amorphous phase of Al2SiO5, reaction Si-O + H2 → Si-H + H-O of one molecule with one Si-O bond, at one 1.61 Å bond picked as typical, with the attacked Si bonded to 4 O, and the leaving O to 2 Si at an angle of 144° to the bond; PBE0-D3(BJ) on r2SCAN+rVV10 geometries (remark: not checked against measurements; a learned potential made the glass; the search is unsure in glasses with a metal); E(pre-reaction complex) − E(empty glass) − E(free molecule): -0.16 eV
a-Si:H (10% H, H12Si108 cell), reaction Si-H + CH3OH → Si-OCH3 + H2 of one molecule with one Si-H bond, at one 1.5 Å bond picked as typical, with the attacked Si bonded to H at 1.50, Si at 2.38, Si at 2.39 and Si at 2.41 Å, and the leaving H to 1 Si; rev-vdW-DF2 on r2SCAN+rVV10 geometries (remark: not checked against measurements; a learned potential made the glass; some cells of the glass have a lower form); E(pre-reaction complex) − E(empty glass) − E(free molecule): -0.13 eV
BPSG dielectric containing three boron and two phosphorus atoms per 14 silicon atoms (represented by Si28B6P4O75), reaction Si-O + HBr → Si-Br + H-O of one molecule with one Si-O bond, at one 1.61 Å bond picked as typical, with the attacked Si bonded to 4 O, and the leaving O to 2 Si at an angle of 150° to the bond; PBE0-D3(BJ) on r2SCAN+rVV10 geometries (remark: not checked against measurements; the glass is a bond-switching model); E(pre-reaction complex) − E(empty glass) − E(free molecule): -0.37 eV
amorphous Zn2SiO4, reaction Zn-O + H2 → Zn-H + H-O of one molecule with one Zn-O bond, at one 1.87 Å bond picked as typical, with the attacked Zn bonded to 4 O, and the leaving O to 1 Si and 2 Zn at angles of 111° and 127° to the bond; rev-vdW-DF2 on r2SCAN+rVV10 geometries (remark: not checked against measurements; a learned potential made the glass; the search is unsure in glasses with a metal); E(pre-reaction complex) − E(empty glass) − E(free molecule): 0.00 eV
silicon-rich hydrogenated amorphous silicon nitride (SiN:H) with 13% H (modelled as Si52N56H16), reaction Si-H + NH3 → Si-NH2 + H2 of one molecule with one Si-H bond, at one 1.48 Å bond picked as typical, with the attacked Si bonded to H at 1.48, N at 1.75, N at 1.77 and Si at 2.41 Å, and the leaving H to 1 Si; r2SCAN on r2SCAN+rVV10 geometries (remark: not checked against measurements; the glass is a bond-switching model; other bonds change too); E(pre-reaction complex) − E(empty glass) − E(free molecule): -0.27 eV
amorphous Si40O70 (SiOₓ, x = 1.75), reaction Si-O + HBr → Si-Br + H-O of one molecule with one Si-O bond, at one 1.64 Å bond picked for a low product, with the attacked Si bonded to 4 O, and the leaving O to 2 Si at an angle of 128° to the bond; r2SCAN+rVV10 (remark: not checked against measurements; the glass is a bond-switching model); E(pre-reaction complex) − E(empty glass) − E(free molecule): -0.14 eV
amorphous phase of Al3O3N, reaction Al-N + H2 → Al-H + H-N of one molecule with one Al-N bond, at one 1.89 Å bond picked as typical, with the attacked Al bonded to 1 O and 3 N, and the leaving N to 4 Al at angles of 82°, 88° and 114° to the bond; PBE0-D3(BJ) on r2SCAN+rVV10 geometries (remark: not checked against measurements; a learned potential made the glass; the search is unsure in glasses with a metal); E(pre-reaction complex) − E(empty glass) − E(free molecule): 1.93 eV
low-density non-crystalline SiO2, reaction Si-O + NH3 → Si-NH2 + H-O of one molecule with one Si-O bond, at one 1.63 Å bond picked for a low transition state, with the attacked Si bonded to 4 O, and the leaving O to 2 Si at an angle of 125° to the bond; r2SCAN+rVV10 (remark: not checked against measurements; the glass is a bond-switching model); E(pre-reaction complex) − E(empty glass) − E(free molecule): -0.86 eV